Simulation summary

Formula  Symmetry  Case  lab value  Theory  Remark  Result
trigonal K-Li-Bi compound K3Li5Bi2  P-3m1  -  -  r2SCAN+rVV10  -  formation energy from the elements -0.45 eV/atom
Na2La2Cd4As2Se3S2  R3m  -  -  r²SCAN  -  formation energy from the elements -1.22 eV/atom
orthorhombic AlZn2PN4  Pmn2_1  -  -  HSE06  -  theoretical E_g (direct) 4.21 eV; mass per unit volume 4.88 g/cm3; energy relative to competing phases -8 meV per atom
monoclinic Ba2Cu2ThSe5 (barium copper thorium selenide)  C2/m  elements: metals  -  HSE06  another defect is cheaper  minimum site-exchange energy of two unlike atoms 1.51 eV
trigonal Gd2O7C2  P321  -  -  HSE06  -  formation energy from the elements -2.41 eV/atom
Cs2PtGe2  P-1  -  -  r2SCAN+rVV10  -  volume 31.9 Å³/atom
orthorhombic Ta-Cu-Au compound Ta8CuAu3  Pmmm  (001) facet  -  r²SCAN  -  surface energy σ 1.85 J/m2
rhombohedral SnGeTe2  R3m  (10-17) facet  -  r²SCAN  -  surface energy σ 0.20 J/m2
orthorhombic SnHfGaBiO8  Imm2  -  -  HSE06  -  theoretical band gap E_g 2.07 eV
tetragonal Nb5Si2S4  I4/mcm  -  -  r²SCAN  -  net magnetization 0.00 μB/atom
cubic stannous oxide  P2_13  -  SnO (P4/nmm): formation enthalpy -68.4 kcal/mol (single crystal, 298 K)  r²SCAN  -  formation energy from the elements -1.26 eV/atom
Dy6Ni16Ge7  Fm-3m  -  -  r²SCAN  -  formation energy from the elements -0.57 eV/atom
α-cristobalite SiO2  P41212  -  formation enthalpy -904.55 kJ/mol, or -3.125 eV/atom (low cristobalite (α), 298 K)  r²SCAN  -  formation energy from the elements -3.02 eV/atom
Tl2WO6  P321  -  -  r²SCAN  -  B_0 124 GPa
Sc12Hf11WN24  P-3m1  (01-12) surface  -  the study of adsorption in HSE06+D4 (starting from r2SCAN's structures)  -  H* adsorption energy ΔE_ads (hybrid DFT, HSE06+D4) -0.72 eV; N* adsorption energy ΔE_ads (hybrid DFT, HSE06+D4) -1.07 eV; ΔE_H* − ΔE_N* at the HSE06-D4 level 0.35 eV
hexagonal Ca-Pt-Cu compound CaPtCu4  P-6m2  -  -  r²SCAN  -  B_0 120 GPa
triclinic Gd16Si7O40As  P1  -  -  HSE06  -  theoretical band gap E_g 2.30 eV
delafossite RhAgO2  R-3m  (01-12) facet  -  r²SCAN  on (01−12), with the saddle 0.13 eV below the gas  ΔE‡_diss from H2(g) (r²SCAN) 0 eV
orthorhombic ZnSc2Se4 (zinc scandium selenide)  Pnma  -  -  r²SCAN  -  volume 23.8 Å³/atom
Li8PbHg4Sn3Te16  P-4  -  -  r2SCAN+rVV10  -  theoretical band gap E_g 0.59 eV
Co4(HPO2Cl)(H2PO2)3Cl4·4H2O  P1  -  -  r2SCAN+U+rVV10  -  area-normalized exfoliation energy 9.9 meV Å⁻²
CsCdZn3Ga3Al2Te3Se9  P1  (001) surface  -  r2SCAN+rVV10  -  surface energy σ 0.58 J/m2
famatinite Ga3InAs4  -  -  In0.25Ga0.75As (alloy, F-43m): band gap 1.18 eV (film, strained on GaAs, optical measurement)  evGW0  -  theoretical band gap E_g 1.19 eV
rhombohedral Ti14V8SiCH3Se42  R3  -  -  r2SCAN+rVV10  -  volume 22.1 Å³/atom
orthorhombic Ba2Sc2O5 (barium scandium oxide)  Pbam  -  -  r²SCAN  -  volume 15.6 Å³/atom
reidite-type hafnium orthosilicate  -  -  HfSiO4 (amorphous): band gap 6.0 eV  HSE06  -  theoretical E_g (direct) 6.89 eV; theoretical E_g (with SOC) 6.71 eV
orthorhombic InMnPO4  Pna2_1  -  -  r2SCAN+U  -  theoretical band gap E_g 3.14 eV
YNiF5  C2/c  -  -  r2SCAN+U  -  formation energy from the elements -3.49 eV/atom
orthorhombic GaZnSbTe  Pmn2_1  -  -  G0W0 with spin-orbit coupling  -  theoretical band gap E_g 1.35 eV
Ti2Nb2N5  Cmcm  -  -  PBEsol  -  B_0 281 GPa
rhombohedral Li-Ca-Ni compound LiCa2Ni2  R-3m  -  -  r²SCAN  -  mass per unit volume 2.70 g/cm3; atomisation energy per atom 3.06 eV/atom; N(E_F) 0.608 per eV per atom
orthorhombic HfTi2N3 (hafnium titanium nitride)  Cmmm  (001) facet  -  r²SCAN  -  surface energy σ 1.56 J/m2